Calculated properties

According to SevenNet-l3i5+D3(BJ) (machine-learned potential), ordered Ga₀.₅Al₀.₅N [#31] (external pressure of 4 GPa) has a V/N of 10.7 Å^3/atom.
At the rev-vdW-DF2 level, Al₂Ga₂SbAs₃ [#115] shows a hole effective mass (harmonic mean over directions) of 0.100 m0.
According to r²SCAN, CdTe (+3% (111) biaxial strain) has a softest optical mode frequency at q = 0 (negative if unstable) of 125.4 cm^-1.
At the rSCAN level, CdMnPI [Cm] shows a total magnetic moment per atom of 0.00 μ_B/atom.
According to GGA-PBE, SnCdAgIr [#4] (+1.6% (100) biaxial strain) has a V/N of 19.6 Å^3/atom.
At the WC level, GaScYN₃ [#156] shows a V/N of 11.6 Å^3/atom.
According to PBE+U, Au₂FeF₈ [#14] has a V/N of 15.9 Å^3/atom.
According to MACE-MPA-0 (machine-learned potential), Ni₄Lu₃YSb₄ [#215] (remark: without LO-TO splitting) has a highest-frequency Γ mode without LO–TO splitting of 208 cm^-1.